Computed values

| Compound | Symmetry | Method | DOS near EF (about ±0.2 eV) [states/eV per atom] | Spin polarization P close to the Fermi level [%] | Largest local magnetic moment (spin contribution) [μ_B] |
|---|---|---|---|---|---|
| Mn2FeGa | F-43m | hybrid DFT (HSE06) | 0.633 | -60.33 | 3.586 |